Simulation summary

low-density a-InGaZnO4 model with ρ = 4.75 g·cm⁻³, O atom (neighbours Ga at 1.91 Å (which has 4 O), In at 1.99 Å (4 O), In at 2.04 Å (5 O); 2.8 Å from the defect) at an O vacancy holding one H (charge +1; as H on metal; the missing O was bonded to 2 In and 1 Ga; nearest metals Ga at 1.8 Å, In at 2.3 Å, In at 2.7 Å, Zn at 3.2 Å and In at 3.5 Å) | LAK on r2SCAN geometries (remark: such values missed their lab check; a learned potential made the glass) | quadrupole coupling C_Q of ¹⁷O 4.81 MHz | field-gradient asymmetry η 0.32